Simulation summary

At the DFT (r2SCAN) level, Zr3AgN (Pm-3m) shows a shear modulus μ of 84 GPa and an E of 214 GPa.

At the DFT (r2SCAN) level, VCo2Ni (P4/mmm) shows an enthalpy of formation of -0.10 eV atom⁻¹.

According to HSE06+D3, CaP (P-62m) has a total magnetic moment per atom of 0.00 μ_B/atom.

At the DFT (r2SCAN) level, the (061) surface of Ta2Be3 (Cmcm) shows a vacuum work function of 4.90 eV.